First-principles data

compound & case & theory & remark & net number of Ru atoms deposited per unit area per cycle at 100 °C [atoms/nm²] & net number of Ru atoms deposited per unit area per cycle at 200 °C [atoms/nm²] & net number of Ru atoms deposited per unit area per cycle at 300 °C [atoms/nm²] & net number of Ru atoms deposited per unit area per cycle at 400 °C [atoms/nm²] \\
\hline
Ru(acac)2(CO)$_{2}$/SiH(CH$_{3}$)$_{3}$ thermal ALD process for Ru on Ru(0001) & doses: 10 Pa for 2 s then 100 Pa for 10 s, with 5 s purges, acac: acetylacetonate & a mean-field microkinetic model on rev-vdW-DF2 (worse than guessing on published processes) & this model missed its lab check; the model has no sink for the precursor's carbon, so any that stays limits growth; no growth of Ru, with solid C favoured; that may be false, as this functional puts deposition too far uphill & 0.00 & 0.00 & 0.00 & 0.00 \\